Computed values

Crystal	Case	Functional	Remark	μ_Mg in the PAW sphere at defect charge state q = +1 [μB]
zircon (ZrSiO4)	Mg_Si defect	r2SCAN	this charge state isn't settled	0.00